Computed values

1. NH2 on Ir(111) + 2.5 Me-amd/nm² precoverage, 1.61 nm² cell, Me-amd: N,N'-dimethylacetamidinate: rev-vdW-DF2 net Bader charge of the adsorbate -0.27 e, Δφ on adsorption -0.15 eV, upper end of the adsorbate's harmonic vibrational spectrum 3406 cm-1
2. SiMe3(NMe2) adsorbed on Si(111), with one F on each top Si atom, molecular adsorption, coverage 0.87 nm⁻²: r2SCAN+rVV10 (remark: the gap nearly closes, so it's sensitive to the cell and method; an idealized termination) net Bader charge of the adsorbate 0.11 e, vacuum level shift ΔE_vac due to adsorption -0.43 eV
3. adsorbed SiHBr2 on silicon-terminated MoSi2(10-11) (hexagonal polymorph): rev-vdW-DF2 (remark: the surface itself rearranges; a bond is so stretched that an adsorbate may be little more than its pieces; some starts fell apart, so it may be short-lived) net Bader charge of the adsorbate -0.56 e, upper end of the adsorbate's harmonic vibrational spectrum 2053 cm-1
4. SiH(CH3)3 adsorbed on Mo(110) precovered with 7.1 CH3 per nm², 1.12 nm² cell: rev-vdW-DF2 net Bader charge of the adsorbate -0.02 e, Δφ on adsorption 0.07 eV, upper end of the adsorbate's harmonic vibrational spectrum 3014 cm-1
5. Rh(111) precovered with 5.7 NH/nm² and bearing adsorbed Rh(C2H4)2(acac), 1.57 nm² cell, acac: acetylacetonate: rev-vdW-DF2 net Bader charge of the adsorbate -0.01 e, Δφ on adsorption 0.06 eV, upper end of the adsorbate's harmonic vibrational spectrum 3109 cm-1
6. MoF6 on an initially clean (10-10) surface of GaN, molecular adsorption, coverage 1.01 nm⁻²: r2SCAN+rVV10 net Bader charge of the adsorbate -0.81 e, vacuum level shift ΔE_vac due to adsorption 0.93 eV
7. Hf(CpH)(NH2)Cl adsorbed on Hf/N-terminated HfN(100): rev-vdW-DF2 net Bader charge of the adsorbate -0.68 e, adsorption-induced work function change at a coverage of one adsorbate per 1.03 nm² 0.27 eV, upper end of the adsorbate's harmonic vibrational spectrum 3423 cm-1
8. NiCl/Ni2Al3(10-11) (Al-terminated): rev-vdW-DF2 net Bader charge of the adsorbate -2.25 e, adsorption-induced work function change at a coverage of one adsorbate per 1.21 nm² 0.32 eV, upper end of the adsorbate's harmonic vibrational spectrum 284 cm-1
9. CH3CNCH3 on the Al/Cu-terminated η2-CuAl(001) surface, with a the longest and b the shortest cell axis: rev-vdW-DF2 net Bader charge of the adsorbate -0.92 e, adsorption-induced work function change at a coverage of one adsorbate per 1.23 nm² -0.60 eV, upper end of the adsorbate's harmonic vibrational spectrum 3017 cm-1
10. SiH3CH3/PtSi(011) (b < a < c setting, Si-terminated) with 6.3 Cl/nm² preadsorbed, simulation cell of 1.58 nm² in the surface plane: rev-vdW-DF2 (remark: the surface itself rearranges) net Bader charge of the adsorbate 0.00 e, Δφ on adsorption -0.06 eV, upper end of the adsorbate's harmonic vibrational spectrum 3026 cm-1
11. SiH3 adsorbed on Si-terminated Mo3Si(110) precovered with 17.7 Si per nm², 1.35 nm² cell: rev-vdW-DF2 (remark: the search may have missed a lower arrangement of the layer) net Bader charge of the adsorbate 0.12 e, Δφ on adsorption -0.11 eV, upper end of the adsorbate's harmonic vibrational spectrum 2167 cm-1
12. Sn(NMe2)4 adsorbed on bare monoclinic HfO2(001), molecular adsorption, coverage 0.95 nm⁻²: r2SCAN+rVV10 (remark: the clean slab may have lower forms) net Bader charge of the adsorbate 0.12 e, vacuum level shift ΔE_vac due to adsorption -0.82 eV
13. N2 adsorbed on (0001)-oriented ruthenium after prior adsorption of 1.9 C₅H₅ groups per nm², simulation cell of 1.59 nm² in the surface plane: rev-vdW-DF2 net Bader charge of the adsorbate -0.35 e, Δφ on adsorption 0.16 eV, upper end of the adsorbate's harmonic vibrational spectrum 2047 cm-1
14. Rh* on Si-terminated MnP-type RhSi(011), axes b < a < c, pre-covered by 2.5 Cl/nm², simulation cell of 1.58 nm² in the surface plane: rev-vdW-DF2 net Bader charge of the adsorbate -0.58 e, Δφ on adsorption -0.15 eV, upper end of the adsorbate's harmonic vibrational spectrum 189 cm-1
15. Ru(dmbd)(CO) adsorbed on Al/Ru-terminated RuAl(110), dmbd: 2,3-dimethylbutadiene: rev-vdW-DF2 net Bader charge of the adsorbate -0.98 e, adsorption-induced work function change at a coverage of one adsorbate per 1.01 nm² -0.79 eV, upper end of the adsorbate's harmonic vibrational spectrum 3107 cm-1
16. SiH2(NEt2)2 adsorbed on Ge(100)-(2×1), with one H on each dimer atom, molecular adsorption, coverage 0.39 nm⁻²: r2SCAN+rVV10 net Bader charge of the adsorbate -0.02 e, vacuum level shift ΔE_vac due to adsorption -0.18 eV
17. Ni(cyclo[CCHCHCHCH]) at the Al-terminated NiAl(100) surface: rev-vdW-DF2 net Bader charge of the adsorbate -3.30 e, adsorption-induced work function change at a coverage of one adsorbate per 1.0 nm² -0.27 eV, upper end of the adsorbate's harmonic vibrational spectrum 3077 cm-1
18. H adsorbed on the Al/Ir-terminated (110) surface of IrAl with 7.8 preadsorbed Cl atoms per nm², simulation cell of 1.02 nm² in the surface plane: rev-vdW-DF2 net Bader charge of the adsorbate -0.26 e, Δφ on adsorption 0.00 eV, upper end of the adsorbate's harmonic vibrational spectrum 1988 cm-1
19. atomic H adsorbed on Si-terminated C54-TiSi2(111) precovered with 5.9 I per nm², simulation cell of 1.36 nm² in the surface plane: rev-vdW-DF2 (remark: the surface itself rearranges; the layer has a lower arrangement that the search missed) net Bader charge of the adsorbate -0.62 e, Δφ on adsorption -0.11 eV, upper end of the adsorbate's harmonic vibrational spectrum 2019 cm-1
20. Hf(CH3NCH2)(N(CH3)2)3 adsorbed on Si-terminated HfSi(210) (axes b < c < a): rev-vdW-DF2 net Bader charge of the adsorbate -0.73 e, adsorption-induced work function change at a coverage of one adsorbate per 2.14 nm² -0.71 eV, upper end of the adsorbate's harmonic vibrational spectrum 3075 cm-1